DFT results

| Formula | Space group | Functional | Remark | Alloy formation enthalpy from the P2/m parent compounds Y2ScAlN4 and In2ScAlN4 [meV per atom] |
|---|---|---|---|---|
| AlScInYN4 | P2/m, No. 10 | PW91 | doubtful: it includes the strain energy of another functional's geometry | -33.20 |